Calculated properties

Q: What does PET-OMat-S (machine-learned potential) give for monoclinic In$_2$Ga$_8$As$_5$Sb$_5$ in Cm (+2% biaxial strain in (001), no Poisson relaxation)?
A: The E(ε) − E(0) is 7.736 meV atom⁻¹ and the mean in-plane stress (negative in compression) is 2.116 GPa.

Q: What does PET-OMat-S+D3(BJ) (machine-learned potential) give for Sc3InAlN5 in R3m (+2% biaxial strain in the (0001) plane)?
A: The E(ε) − E(0) is 12.15 meV atom⁻¹ and the mean in-plane stress (negative in compression) is 8.713 GPa.

Q: What does PBE+D3(BJ) give for hexagonal ZrCl$_3$ (zirconium(III) chloride) in P6$_3$/mcm (ε$_{biax}$ = -2.4% in the (10-10) plane)?
A: The E(ε) − E(0) is 7.063 meV atom⁻¹ and the mean in-plane stress (negative in compression) is -1.700 GPa.

Q: What does MACE-MPA-0 (machine-learned potential) give for tetragonal Ba$_2$TiTaO$_6$ in P4/mmm (ε$_{biax}$ = -2% in the (110) plane)?
A: The E(ε) − E(0) is 10.80 meV atom⁻¹ and the mean in-plane stress (negative in compression) is -6.582 GPa.

Task: estimate the PET-OMat-S (machine-learned potential) result for rocksalt sodium bromide (+4.5% biaxial strain in (001), no Poisson relaxation).
Answer: E(ε) − E(0) 13.49 meV atom⁻¹ and mean in-plane stress (negative in compression) 1.540 GPa

Task: estimate the PET-MAD-S 1.6 (machine-learned potential) result for AgAlS2 in P3m1 (-1% uniaxial strain along [1-100]).
Answer: E(ε) − E(0) 0.522 meV atom⁻¹ and longitudinal stress in uniaxial tension (+) or compression (−) -0.953 GPa

Q: What does CHGNet 0.3.0 (machine-learned potential) give for half-Heusler TaFeSb in F-43m (-3% uniaxial strain along [110])?
A: The E(ε) − E(0) is 0.678 meV atom⁻¹ and the longitudinal stress in uniaxial tension (+) or compression (−) is -0.203 GPa.

Task: estimate the LDA result for double perovskite strontium zinc tungstate in P2$_1$/c (ε$_{biax}$ = -2% in the (001) plane) (remark: doubtful).
Answer: E(ε) − E(0) 6.603 meV atom⁻¹